{"formula": "CuAgB2Se4", "sg": "I-4, #82", "xc": "DFT (r2SCAN)", "remark": "doubtful: the cell and its end members may not have kept one structure", "energy of mixing from CuBSe2 and AgBSe2 in the I-42d structure [meV/atom]": 27.09}